{"formula": "rhombohedral Mg2LaNbO6 (magnesium lanthanum niobium oxide)", "sg": "R3, No. 146", "xc": "MACE-MPA-0 (machine-learned potential)", "lowest optical-branch frequency at the BZ center (negative for an imaginary mode) [cm⁻¹]": 113.3}
{"formula": "monoclinic intermetallic ZnInGa3", "sg": "Cm, No. 8", "xc": "DFT (r2SCAN)", "DOS near EF (about ±0.2 eV) [states/eV per atom]": 0.342}
{"formula": "MgSiPAs", "sg": "I212121", "xc": "DFT (PBEsol)", "B0 [GPa]": 68}
{"formula": "rhombohedral intermetallic AgZn2Ga", "sg": "R3m, No. 160", "xc": "DFT-LDA", "mean atomic volume [Å³/atom]": 15.1}
{"formula": "MgS2", "sg": "Pa-3", "case": "+2% biaxial strain in the (001) plane", "xc": "evGW@r²SCAN", "calculated bandgap energy [eV]": 4.67}
{"formula": "RbSnAs", "sg": "R3m", "xc": "DFT (PBEsol)", "Debye temperature from elastic constants [K]": 196.5}
{"formula": "tetragonal ZrScRu2Co4C2", "sg": "I4/mmm, No. 139", "xc": "DFT (PBEsol)", "B0 [GPa]": 251}
{"formula": "hawleyite (CdS)", "case": "+1.5% shear strain between [110] and [001]", "xc": "GW (G₀W₀@r²SCAN)", "calculated direct gap Eg,dir [eV]": 2.204, "experiment": "unstrained CdS (zincblende, F-43m): band gap 2.53 eV (0 K, direct)"}
{"formula": "rhombohedral ScNaSe2 (scandium sodium selenide)", "sg": "R3m, No. 160", "xc": "DFT (r2SCAN)", "ΔHf [eV per atom]": -1.75}
{"formula": "LiNa2AgI4", "sg": "I-42m", "xc": "DFT (r2SCAN)", "hole effective mass mh* harmonically averaged over directions [m0]": 2.303, "highest Gamma-point phonon wavenumber of the calculated cell [cm⁻¹]": 261.1, "excess enthalpy over a mechanical mixture of I-42m LiAg3I4 and I-42m LiNa3I4 [meV atom⁻¹]": 6.581}
{"formula": "orthorhombic Rb2TlKH4 (rubidium thallium potassium hydride)", "sg": "Cmmm, No. 65", "xc": "rev-vdW-DF2", "conduction-band effective mass [m0]": 0.47}
{"formula": "monoclinic LiSe8 (lithium selenide)", "sg": "C2/m, No. 12", "xc": "BEEF-vdW", "mean atomic volume [Å³/atom]": 27.7}
{"formula": "orthorhombic Ca4Zn4Si3Ge", "sg": "Imm2, No. 44", "xc": "HSEsol", "DOS near EF (about ±0.4 eV) [states/eV per atom]": 0.178, "excess enthalpy over a mechanical mixture of P63/mmc CaZnSi and P63/mmc CaZnGe [meV atom⁻¹]": 0.264}
{"formula": "cubic ZnO (zinc oxide)", "sg": "F-43m, No. 216", "case": "-0.8% uniaxial strain along [110]", "xc": "optB86b-vdW", "lowest optical-branch frequency at the BZ center (negative for an imaginary mode) [cm⁻¹]": 376.8}
{"formula": "orthorhombic SrMgGe (strontium magnesium germanide)", "sg": "Pnma, No. 62", "case": "on the lattice of SrMgSi", "xc": "hybrid DFT (HSE06)", "calculated direct gap Eg,dir [eV]": 0.439}
{"formula": "cubic intermetallic Ti6AuPd", "sg": "Pm-3, No. 200", "xc": "DFT (PBEsol)", "lowest optical-branch frequency at the BZ center (negative for an imaginary mode) [cm⁻¹]": 121.5, "λep": 0.389, "electron mean free path λ (300 K) [nm]": 3.059}